Simulation summary

According to RPBE, P at the Σ3 (112)[1-10] symmetric tilt grain boundary in fcc Rh (1.41 solute atoms per nm²) (remark: the same calculation in r2SCAN missed its lab check) has a segregation energy from its most stable site in bulk Rh (negative if bound) (most stable site) of -1.40 eV.
At the rev-vdW-DF2//r²SCAN+rVV10 level, the reaction butanal → C4H7O* + H* (by C-H scission) on OH-covered Cu2O(100) (5.6 bridging OH per nm²), a model for native Cu oxide (in-plane cell area 1.43 nm²) (remark: r2SCAN+rVV10 missed its lab check on barriers) shows an activation barrier (from the adsorbed state) of 1.52 eV and a transition-state energy (relative to the separated reactants) of 0.89 eV.
According to r²SCAN+rVV10, the reaction OH* + PhCOOH → C7H5O2* + H2O (PhCOOH = benzoic acid) on a-Al2O3 slab with 7.2 surface OH per nm² (in-plane cell area 1.11 nm²) (remark: this method missed its lab check on barriers; a lower path may exist; an unconfirmed saddle; one patch of a glass that a learned potential made; the slab has a lower form) has a transition-state energy (relative to the separated reactants) of -1.18 eV.
According to rev-vdW-DF2, W_Si in WSi2(112) (tetragonal phase, Si termination, depth 4.4 Å) has a height of W above the clean surface's top atoms of -3.83 Å, a displacement of W from the lattice site of 0.59 Å, a distance from W to the nearest W of 2.50 Å, a distance from W to the nearest Si of 2.64 Å, a Bader charge of W of 0.26 e and a largest displacement of a host atom of 0.45 Å.
According to HISS, an O vacancy near the interface of amorphous HfO2 on amorphous InGaZnO4 (0.1 Å into the amorphous InGaZnO4 from interface 2, at a site bonded to 2 Hf + 1 In + 1 Zn) (remark: one site in one model; shallow levels aren't counted; a nearby site is lower; a lower state of another sort isn't counted; a lower structure may be missing) has a stable charge across the gap of amorphous InGaZnO4 of 2 e.
At the HSE06 level, the complex formed by a carbon-for-silicon substitution and a carbon-for-oxygen substitution (C_Si–C_O) in quartz (SiO2) in P3221 (charge +1, spin 1/2, about C1 symmetry, nucleus: O with 2 Si at 1.60 to 1.62 Å, 2.79 Å from the atom with the most spin) shows a principal ¹⁷O hyperfine value (smallest in size) of -0.30 MHz, a principal ¹⁷O hyperfine value (middle in size) of -0.51 MHz, a principal ¹⁷O hyperfine value (largest in size) of -8.43 MHz and a core-polarization part of the isotropic ¹⁷O hyperfine coupling of 1.88 MHz.
At the ωB97X-D3(BJ) level, gaseous SiH2(tBu) (name: (tert-butyl)dihydridosilicon) shows a Si-H distance (center to ligand) of 1.495 Å, a Si-C distance (center to ligand) of 1.896 Å, a C-Si-H angle of 111 degrees and a H-Si-H angle of 109 degrees.
According to r²SCAN ΔSCF on r²SCAN+rVV10 geometries, an N atom (bonded to 2 H and C, and to Mo of the surface) of intact adsorbed aniline on bare Mo(110) surface (adsorption density 0.89 nm⁻²) (remark: its lab check passed, but had no case like this) has a core-level N 1s binding energy (from the Fermi level, calibrated to one measured line) of 400.53 eV.